Ca2GdF7 (No. 71) by DFT (r2SCAN) (remark: the magnetic order is undecided) → net magnetization 0.7 μ_B/atom
GaAlTe3 (No. 54) by r2SCAN+rVV10 → net magnetization 0.0 μ_B/atom
Ba2SrAu2Pb (P-3m1) by DFT-PBE → net magnetization 0.0 μ_B/atom
cotunnite-type CaH2 (Pnma) by DFT (r2SCAN) → net magnetization 0.0 μ_B/atom
Li2CrVO4 (No. 10) by r2SCAN+U (remark: the magnetic order is undecided) → net magnetization 0.1 μ_B/atom
ThNF (No. 216) by hybrid DFT (HSE06) → net magnetization 0.0 μ_B/atom
Ca3Si4 (No. 164) by DFT (r2SCAN) → net magnetization 0.0 μ_B/atom
Sr2Fe3O6I (No. 42) by DFT (r2SCAN) → net magnetization 0.0 μ_B/atom
NaAcO2 (No. 166) by DFT (r2SCAN) → net magnetization 0.0 μ_B/atom
Mg4Sb2Te (Fd-3m) by DFT-PBE → net magnetization 0.0 μ_B/atom
Tc2AlSi (No. 225) by DFT (r2SCAN) → net magnetization 0.0 μ_B/atom
NaBaPdH3 (No. 194) by DFT (r2SCAN) → net magnetization 0.0 μ_B/atom
antifluorite K2Te by r2SCAN0 → net magnetization 0.0 μ_B/atom
ScTiGe (No. 62) by DFT-PBEsol (remark: the magnetic order is undecided) → net magnetization 0.3 μ_B/atom
BaLu(BO3)(CO3) (No. 11) by DFT-PBE → net magnetization 0.0 μ_B/atom
CsRbSn2I6 (P63/mmc) by r2SCAN+rVV10 → net magnetization 0.0 μ_B/atom